First-principles data

compound; symmetry; case; theory; result; observed
Ti2PdZn; P4mm; -; GGA-PBE; elastic Debye temperature 366.5 K; -
Pt4Se3S3Te2; -; freestanding sheet; PBE+D3(BJ); energy of mixing from Pt2Se3Te and Pt2S3Te as such sheets 2.177 meV/atom; -
AlGaO3; R3c; -; GGA-PBEsol; energy of formation -2.55 eV per atom; -
Ba2F2ClI; P4mm; -; r²SCAN; computed band gap 5.02 eV; -
(10-10)-oriented WZ aluminum arsenide surface; -; 3.5 Å thick; rev-vdW-DF2; electron affinity 3.20 eV; AlAs (F-43m): electron affinity = 3.5 eV (approximate value)
(10-11)-oriented magnesium phosphide surface; P-3m1; 12.5 Å thick; GGA-PBE; computed smallest direct gap 1.400 eV; bulk Mg3P2 (Ia-3): band gap = 1.6 eV (approximate value)
ZrTi3O8; Pm; -; r²SCAN; "lattice constant a 6.040 Å; lattice constant b 3.800 Å; lattice constant c 9.193 Å"; -
MgCd3S2Se2; Cm; (010) surface, 10.5 Å film; GGA-PBE; ionization potential 5.91 eV; -
(010)-oriented In2Te2S surface; Cm; 6.4 Å thick; MACE-MPA-0 (machine-learned potential); surface energy 0.25 J/m²; -
Ca6AsNSb2; Fm-3m; -; r²SCAN; hole mass (harmonic mean over directions) 0.206 m_e; -
TiSn2NbS8; P3m1; -; optB88-vdW; density of states within about 0.4 eV of the Fermi level 0.243 states/eV per atom; -
hafnium titanate; Pmc2_1; neutral antisite titanium on the hafnium sublattice, 24-atom supercell; rev-vdW-DF2; "computed widest gap near the Fermi level 2.685 eV; computed gap between filled and empty levels 2.685 eV"; HfTiO4 (orthorhombic, Pbcn): optical gap = 3.42 eV (film, as deposited, indirect allowed transition, XPS Hf:Ti 0.48:0.52, optical absorption)